Calculated properties

| Formula | Symmetry | Method | E_form [eV/atom] |
|---|---|---|---|
| Nb4Rh4Bi3Sb | P-43m | HSE06 hybrid DFT | -0.33 |
| CdZn3Se3Te | R3m | PET-MAD-S 1.6 (machine-learned potential) | -0.75 |